Compound; Case; Method; Remark; Result
amorphous In-Ga-Zn-O (In:Ga:Zn = 1:1:2); "In atom (bonded to 6 O; 4.00 Å from the defect) at an O vacancy holding two H (charge +2; as one H on metal and a hydroxyl; the missing O was bonded to 3 In and 1 Zn; nearest metals Zn at 1.9 Å, In at 2.0 Å, In at 2.3 Å, In at 2.9 Å and Zn at 3.7 Å)"; r²SCAN; "such values missed their lab check, which had only other elements; a learned potential made the glass"; "quadrupole coupling C_Q of ¹¹⁵In 192 MHz; field-gradient asymmetry η 0.78"
non-crystalline InGaZnO4 formed by cooling at 3 kelvin per picosecond; "In atom (with a share of the trapped electrons; neighbours O at 2.06, 2.12, 2.46 and 2.51 Å; nearest metal In at 2.96 Å; 1.78 Å from the defect) at an O vacancy (charge 0; the missing O was bonded to 2 In and 1 Zn; nearest metals In at 1.8 Å, In at 1.9 Å, Zn at 2.0 Å, Ga at 3.0 Å and Zn at 3.4 Å)"; r²SCAN; a learned potential made the glass; gain of s electrons in the atom's sphere (relative to the same atom without the defect) 0.10